{"formula": "near-interface Ga vacancy, Al2O3 on (110) In0.5Ga0.5As", "case": "1.0 Å into the In0.5Ga0.5As from interface 1, the upper (110) face of In0.5Ga0.5As against Al2O3, at a site bonded to 3 As + 1 O", "xc": "HISS", "remark": "one site in one model; shallow levels aren't counted; the defect moves or rebonds away from this site; includes a wider rearrangement of the stack", "stable charge with the Fermi level at the VBM of In0.5Ga0.5As [e]": 1, "stable charge with the Fermi level at the CBM of In0.5Ga0.5As [e]": -1}